formula & case & theory & remark & energy from the valence band maximum to the vacuum level (average of both surfaces) [eV] \\
\hline
self-supporting (101)-cut sheet of tetragonal anatase (I41/amd) TiO$_{2}$ made up of 6 layers of cations & 2×1 cell, bare, doped with 1 N for O and 1 F for O per 39 Å² cell, dopants in the middle layers & one-shot HSE06 on r²SCAN+rVV10 orbitals and geometries & not checked against measurements; the k-mesh can miss a band edge & 7.96 \\